Within rev-vdW-DF2, RbCu3OSe in P3m1 is found to have a harmonic average of the effective mass of holes over crystal directions of 0.795 m_0.

Within TASK, rhombohedral LiScTe2 in R3m is found to have a harmonic average of the effective mass of holes over crystal directions of 0.343 m_0.

NaGaSe2 in P-3m1 was studied in r2SCAN, where its harmonic average of the effective mass of holes over crystal directions equals 0.467 m_0.

Within LDA, orthorhombic CdPbSe2 in Pmc2_1 is found to have a harmonic average of the effective mass of holes over crystal directions of 0.573 m_0.

tetragonal Cl3Li7O2 in I4/mmm was studied in vdW-DF3-opt1 (remark: doubtful), where its harmonic average of the effective mass of holes over crystal directions equals 1.591 m_0.

tetragonal Hg3Pb2Te5 in I-4m2 was studied in PBEsol (remark: doubtful: the gap is so narrow that the bands may be inverted), where its harmonic average of the effective mass of holes over crystal directions equals 0.371 m_0.

Within PBEsol, monoclinic BiScSe3 in P2_1/m is found to have a harmonic average of the effective mass of holes over crystal directions of 0.462 m_0, a G_VRH of 14.15 GPa, a Young's modulus E in the Hill approximation of 36.37 GPa, a ν_VRH of 0.285 and a polycrystalline longitudinal sound velocity of 2.799 km/s.

Within LDA, tetragonal H4KNS4W in I-4 (remark: doubtful) is found to have a harmonic average of the effective mass of holes over crystal directions of 2.274 m_0.

Within r2SCAN, monoclinic ordered La2Se0.5S1.5Po in Cm is found to have a harmonic average of the effective mass of holes over crystal directions of 0.514 m_0, a G_VRH of 22.00 GPa, a Young's modulus E in the Hill approximation of 57.96 GPa, a largest normal-mode wavenumber at the simulation cell's Brillouin-zone center of 259.0 cm-1, a mixing enthalpy with respect to P-3m1 La2S2Po and P-3m1 La2Se2Po of 5.834 meV/atom and a ν_VRH of 0.317.

Within PBEsol, MgPb2Zn2S5 in R3m is found to have a harmonic average of the effective mass of holes over crystal directions of 0.348 m_0.

PbZn3Se3Te in Pmm2 was studied in r2SCAN (remark: doubtful), where its harmonic average of the effective mass of holes over crystal directions equals 0.343 m_0.

Within PBEsol, monoclinic Ba2CaS3SeSn in Pm (remark: doubtful) is found to have a harmonic average of the effective mass of holes over crystal directions of 0.533 m_0.

Within LDA, orthorhombic CsGeHgRbSe4 in I222 is found to have a harmonic average of the effective mass of holes over crystal directions of 0.542 m_0, a G_VRH of 10.65 GPa, a Young's modulus E in the Hill approximation of 28.20 GPa, a largest normal-mode wavenumber at the simulation cell's Brillouin-zone center of 264.3 cm-1, a ν_VRH of 0.324 and a polycrystalline longitudinal sound velocity of 2.660 km/s.

monoclinic Ba2Bi2S5 in C2/m was studied in AM05, where its harmonic average of the effective mass of holes over crystal directions equals 0.357 m_0.

Within r2SCAN+rVV10, orthorhombic Mg2O4SnZn in Pmm2 is found to have a harmonic average of the effective mass of holes over crystal directions of 0.870 m_0, a G_VRH of 57.41 GPa, a Young's modulus E in the Hill approximation of 148.9 GPa, a ν_VRH of 0.297 and a polycrystalline longitudinal sound velocity of 6.157 km/s.

AlNbO4 in I-4m2 was studied in PBEsol, where its harmonic average of the effective mass of holes over crystal directions equals 2.493 m_0, its G_VRH equals 66.44 GPa, its Young's modulus E in the Hill approximation equals 178.0 GPa, its elastic tensor component C11 equals 362.9 GPa and its elastic tensor component C12 equals 121.3 GPa.

rhombohedral O2SrZn in R-3m was studied in r2SCAN, where its harmonic average of the effective mass of holes over crystal directions equals 1.381 m_0.

Within PBEsol, orthorhombic Ca4MgS2Te3 in Imm2 is found to have a harmonic average of the effective mass of holes over crystal directions of 0.528 m_0 and a largest normal-mode wavenumber at the simulation cell's Brillouin-zone center of 286.5 cm-1.

Within TM, GaAl2BN4 in I-4 is found to have a harmonic average of the effective mass of holes over crystal directions of 0.623 m_0.

Within LDA, CaBi2O6 in P-31m is found to have a harmonic average of the effective mass of holes over crystal directions of 3.319 m_0.

Within optB88-vdW, triclinic AsInSSe3 in P1 is found to have a harmonic average of the effective mass of holes over crystal directions of 0.314 m_0.

Within LAK, rhombohedral AsBa3H3Mg3Sb2 in R3 is found to have a harmonic average of the effective mass of holes over crystal directions of 0.784 m_0.

Within LDA, tetragonal O6SbScSr2 in I4/m (remark: doubtful) is found to have a harmonic average of the effective mass of holes over crystal directions of 1.799 m_0.

Within LDA, rhombohedral KNbO2 in R3m is found to have a harmonic average of the effective mass of holes over crystal directions of 0.503 m_0.

orthorhombic BeHgMgS3 in Imm2 was studied in PBEsol+D3, where its harmonic average of the effective mass of holes over crystal directions equals 0.444 m_0.

monoclinic AgHfO5V in C2/c was studied in HISS (remark: doubtful), where its harmonic average of the effective mass of holes over crystal directions equals 3.735 m_0.

Within MS-PBEl, tetragonal AgFRaS in P4/nmm is found to have a harmonic average of the effective mass of holes over crystal directions of 0.839 m_0.

Within PBEsol, tetragonal At3Ba4H4I in I4mm is found to have a harmonic average of the effective mass of holes over crystal directions of 0.568 m_0, a G_VRH of 16.14 GPa, a Young's modulus E in the Hill approximation of 40.39 GPa, an elastic tensor component C11 of 59.49 GPa and an elastic tensor component C12 of 13.91 GPa.

Within LAK, BiAuTe2 in R-3m is found to have a harmonic average of the effective mass of holes over crystal directions of 0.550 m_0.

Within LDA, orthorhombic ordered Na0.5K0.5TlBr2 in Cmmm (remark: doubtful) is found to have a harmonic average of the effective mass of holes over crystal directions of 0.273 m_0.

Within r2SCAN, KLiSe in P-6m2 (remark: doubtful) is found to have a harmonic average of the effective mass of holes over crystal directions of 1.002 m_0.

Within PBEsol, cubic CaF6He2Ti in Fm-3m (remark: doubtful) is found to have a harmonic average of the effective mass of holes over crystal directions of 4.551 m_0.